{"compound": "C30H18", "space_group": "No. 14", "system": "external pressure of 6 GPa", "method": "DFT (LDA)", "electron band mass [m_0]": 1.34}
{"compound": "Ag3Rb2KO6", "space_group": "No. 12", "system": "ordered C2/m structure with 67% unlike-atom pairs", "method": "MVS", "electron band mass [m_0]": 0.82}
{"compound": "Hf2PtS2Se4", "space_group": "Cm", "system": "+1% uniaxial strain along [001]", "method": "rev-vdW-DF2", "electron band mass [m_0]": 1.45}
{"compound": "HfPt2Se3Te3", "space_group": "P31m", "method": "rev-vdW-DF2", "electron band mass [m_0]": 0.48}
{"compound": "C6H16Al2Cl4N2", "space_group": "No. 2", "method": "rVV10", "electron band mass [m_0]": 1.08}
{"compound": "In2SeS", "space_group": "P-6m2", "system": "-1% biaxial strain in the (0001) plane", "method": "rev-vdW-DF2", "electron band mass [m_0]": 0.11}
{"compound": "GaInAu2S4", "space_group": "No. 121", "method": "LMBJ", "electron band mass [m_0]": 0.12}
{"compound": "C18H14N2S4", "space_group": "No. 14", "system": "biaxial ε_∥ = -0.5%, (100) plane", "method": "HSE06+D3(BJ)", "remark": "doubtful", "electron band mass [m_0]": 2.69}
{"compound": "CH3I", "space_group": "No. 14", "method": "HSE06+D3(BJ)", "electron band mass [m_0]": 1.74}
{"compound": "K2TeI6", "space_group": "No. 148", "method": "DFT (LDA)", "electron band mass [m_0]": 0.50}
{"compound": "Na2ZnSnSSe3", "space_group": "Cm", "method": "DFT-PBEsol", "remark": "doubtful: the gap is so narrow that the bands may be inverted", "electron band mass [m_0]": 0.16}
{"compound": "BaSrBi4O12", "space_group": "C2/m", "system": "-0.8% biaxial strain in the (001) plane", "method": "DFT (r2SCAN)", "electron band mass [m_0]": 0.43}
{"compound": "Cu4I3Cl", "space_group": "No. 215", "system": "biaxial ε_∥ = -1.5%, (001) plane", "method": "DFT (r2SCAN)", "electron band mass [m_0]": 0.21}
{"compound": "Ga2B2P3Sb", "space_group": "No. 160", "system": "+4.5% (0001) biaxial strain, out-of-plane dimension fixed", "method": "LAK", "electron band mass [m_0]": 0.20}
{"compound": "C4H7I2NTe2", "space_group": "No. 9", "method": "r2SCAN+SOC", "remark": "doubtful", "electron band mass [m_0]": 3.41}
{"compound": "Ti4Sn3SrO12", "space_group": "No. 38", "system": "-1.5% strain applied along the [010] axis", "method": "DFT-PBEsol", "remark": "doubtful", "electron band mass [m_0]": 1.16}